First-principles data

With DD-RSH-CAM, we obtain for interstitial N in HfZrO4 (P21) (an ordered alloy) a d_min(N–O), q = +3 of 1.38 angstrom, a d_min(N–O), q = +1 of 1.38 angstrom, a d_min(N–O), q = 0 of 1.34 angstrom, a d_min(N–O), q = -1 of 1.44 angstrom and a d_min(N–Zr), q = -3 of 2.05 angstrom.
Calculations on N on the O site (N_O) in ceria (cerium(IV) oxide) (Fm-3m) with r2SCAN (remark: this charge state isn't settled) yield a d_min(N–O), q = +5 of 1.30 angstrom, a displacement of N from the lattice site in charge state +5 of 2.50 angstrom, a d_min(N–O), q = +4 of 1.37 angstrom, a displacement of N from the lattice site in charge state +4 of 2.46 angstrom, a d_min(N–O), q = +2 of 1.34 angstrom and a displacement of N from the lattice site in charge state +2 of 0.55 angstrom.